According to HSE06 on r2SCAN geometries, an O atom (bonded to 3 In; to 4 In without the defect; 3.65 Å from the defect) at an O vacancy (charge 0; the missing O was bonded to 4 In; nearest metals In at 2.0 Å, In at 2.1 Å, In at 2.3 Å, In at 2.8 Å and In at 3.4 Å) in amorphous-phase In2O3 (remark: such values missed their lab check; a learned potential made the glass; the structure isn't a minimum in HSE06; it may ionize in a larger cell) has a nuclear quadrupole coupling constant C_Q of ¹⁷O of 5.65 MHz.
At the TASK on r2SCAN geometries level, SiGe (F-43m) with V replacing 3.12% of the Si atoms (7.3×10²⁰ cm⁻³) (ordered alloy, periodically repeated neutral dopants, lattice constants fixed at the undoped r2SCAN values, no SOC) (remark: not checked against measurements) shows a dopant-induced energy shift of the lowest level arising from conduction-band-edge splitting in the majority-spin channel of -0.041 eV, a lowest majority-spin CBM sublevel spectral weight of 49 %, a shift of the second-lowest majority-spin component of the split CBM relative to the undoped CBM of 0.159 eV, a SW of the second-lowest conduction-band-edge sublevel, majority spin of 22 %, a ΔE on doping of the third-lowest level into which the CB edge splits, majority spin of 0.337 eV and a spectral weight of the third-lowest CBM-derived level (majority spin) of 21 %.
According to LDA, zinc and zirconium co-doped AlN, hexagonal BN-like polymorph with planarity enforced, 16.7% and 16.7% of cation sites respectively (lattice-matched in plane to wurtzite (0001), biaxially strained by -3%, one SQS supercell (Al32Zn8Zr8N48)) (remark: not checked against measurements) has an energy difference from the wurtzite film, E − E_film(wurtzite) of 487.2 meV per formula unit.
According to LAK on r2SCAN geometries, an O atom (bonded to 1 In, 1 Ga and 1 Zn; 3.10 Å from the defect) at an O vacancy (charge +2; the missing O was bonded to 1 In, 1 Ga and 1 Zn; nearest metals In at 2.1 Å, Zn at 2.3 Å, Ga at 2.6 Å, Ga at 3.7 Å and Ga at 3.9 Å) in amorphous In-Ga-Zn oxide (In:Ga:Zn = 1:2:1) (remark: such values missed their lab check; a learned potential made the glass) has a nuclear quadrupole coupling constant C_Q of ¹⁷O of 4.59 MHz.
According to rev-vdW-DF2, NH2* on NbSi2(10-12) (Si-terminated) with 5.9 N per nm² pre-adsorbed (surface cell area 1.53 nm²) (remark: this method missed its lab check on clean surfaces; the surface itself rearranges; the layer has a lower arrangement that the search missed) has an energy of formation from NH3(g) and H2(g) of -1.21 eV and an adsorption energy relative to that on the clean surface (positive = destabilized) of 0.06 eV.
At the r²SCAN level, a-HfO2/a-InGaZnO4 interface with a nearby oxygen vacancy (5.6 Å into the amorphous HfO2 from interface 2, total charge +2, reaction: H in the O vacancy + H on a nearby anion → the vacancy + H2) (remark: one path at one site in one model; the H2 is bound to the site; only one step of a longer route, starting from an intermediate; not checked against measurements) shows an E_a (forward) of 0.15 eV.
At the r²SCAN level, a W-site vacancy (VW) in tungsten disilicide [I4/mmm] (remark: this method missed its lab check on diffusion in compounds; uses lower magnetic states in which it wasn't relaxed) shows a basal-plane migration energy of 6.33 eV and a migration barrier along c of 7.92 eV.
According to LAK ΔSCF on r2SCAN geometries, a Ga atom (neighbours O at 1.82, 1.88, 1.89 and 1.89 Å; nearest metal Ga at 3.02 Å; 2.87 Å from the defect) at interstitial H (charge +1; as a hydroxyl; nearest metals Ga at 2.4 Å, Ga at 2.5 Å, Zn at 2.6 Å, Zn at 2.7 Å and Ga at 2.9 Å) in amorphous InGaZnO_x (In/Ga/Zn molar ratio 1/3/6) (remark: not checked against measurements; a learned potential made the glass; without the cell's charged background, about 0.2 eV higher per unit of positive charge) has a Ga 2p chemical shift in binding energy, referenced to the average of all Ga sites in the defect-free film of 0.25 eV.
At the harmonic transition-state theory on RPBE//rev-vdW-DF2 level, adsorbed Al(CH3)3 splitting into adsorbed Al(CH3)2 and adsorbed CH3 on the Al-terminated (110) facet of Al3Ta, precovered with 3.6 N(CH3)2 nm⁻² (surface cell area 1.4 nm²) (remark: the saddle has no imaginary mode on a rigid slab; the layer rearranges into a higher form than its reference, and a lower one may exist; the barrier may be too low, as DFT didn't follow the whole path; the saddle is mainly another motion than the bond's breaking) shows a log10 of the reactive uptake coefficient at 300 °C, excluding site blocking by the layer of -22.8.
According to HSE06 (partly with r2SCAN force constants) + T-matrix and Boltzmann transport, F incorporated on the Te sublattice (FTe) in zinc telluride (q = +1, F relaxed off-site, no electron–phonon scattering, defect density 1e20 cm⁻³) (remark: the same calculation in r2SCAN missed its lab check on dopants that give free carriers; the defect's scattering is probably a little low) has a lattice thermal conductivity κ_L at 300 K for a boundary mean free path of 20 nm of 2.00 W m-1 K-1, a lattice thermal conductivity κ_L at 300 K for a boundary mean free path of 100 nm of 3.31 W m-1 K-1 and a lattice thermal conductivity κ_L at 300 K for a boundary mean free path of 1000 nm of 5.17 W m-1 K-1.
At the PBEsol on rescaled r2SCAN geometries level, W on one Mo site paired with F displaced from the center of a second, vacant Mo site in molybdenum [Im-3m] (cell with 108 lattice sites, actual separation 4.58 Å, nominal site separation 4.46 Å, 1 bridging host atom, F 5-fold coordinated to Mo) (remark: the same calculation in r2SCAN missed its lab check on indium's pairs in Cu and Ag; may include binding to the vacancy beside F) shows a binding energy E_b (positive values indicate an attractive interaction) of 0.008 eV.
At the r2SCAN-D4/SMD//B3LYP-D4 level, hydrolytic Si–O bond scission of Si(OH)3-OH by H3O⁺ in aqueous acid (+1 explicit H2O, [etchant] = 1 M, associative route) (remark: this method missed its lab check; the change with temperature is unreliable; with so few waters the barrier may be far off) shows a base-10 logarithm of the per-bond Eyring rate in s⁻¹ at 80 °C and an etchant concentration of 1 mol L⁻¹ of 2.8 and a base-10 logarithm of the per-bond Eyring rate in s⁻¹ at 160 °C and an etchant concentration of 1 mol L⁻¹ of 3.3.